Simulation summary

compound  space group  method  predicted Ce³⁺ 5d level position below the host CBM [eV]
Li4CaGd4Mg3Si4O16F8  P1  r²SCAN+U, at the ground state's structure  0.69